CaAg₂Au₄Ga (#166) by r²SCAN -> average net Bader charge per Ca atom 1.43 e, average net Bader charge per Ag atom 0.07 e, average net Bader charge per Au atom -0.57 e, average net Bader charge per Ga atom 0.71 e
C₉H₁₂O₅ (#4) by r2SCAN+rVV10 -> shortest C–H distance 1.09 Å, shortest C–O distance 1.21 Å
PbTiO₃ (#12) by r2SCAN+rVV10 -> computed minimum vertical band gap in the presence of SOC 2.80 eV
MnFe₃Ga (#11) by r²SCAN -> DOS(EF) 0.53 per eV per atom
Y₂Cu₂Bi (#127) by r²SCAN -> average net Bader charge per Y atom 1.60 e, average net Bader charge per Cu atom -1.08 e, average net Bader charge per Bi atom -1.04 e
MgZnGe (#129) by r²SCAN -> principal EFG component Vzz at the Mg site -0.44 ×10²¹ V/m², ηQ(Mg) 0.00, magnitude of the Mg quadrupole coupling constant 2.11 MHz, highest nuclear quadrupole resonance frequency of magnesium 0.634 MHz, principal EFG component Vzz at the Zn site -1.29 ×10²¹ V/m², ηQ(Zn) 0.00
C₁₅H₁₈O₃S (#4) by r2SCAN+rVV10 -> VB1–VB2 splitting 0.00 eV
Ba₂Au₄Ge₃Sb (#115) by r²SCAN -> compression modulus 72 GPa